First-principles data

a single Au adatom at an A step (with a square microfacet) of Rh(111); transition-state theory on r²SCAN+rVV10 with PBEsol's prefactor (remark: this method missed its lab check on barriers; the slab's magnetism may be an artefact); rate per path of descending the step by a hop (25 °C) 1e+07 s⁻¹; rate per path of descending the step by a hop (100 °C) 1.1e+08 s⁻¹; rate per path of descending the step by a hop (250 °C) 1.5e+09 s⁻¹; rate per path of descending the step by a hop (400 °C) 6.7e+09 s⁻¹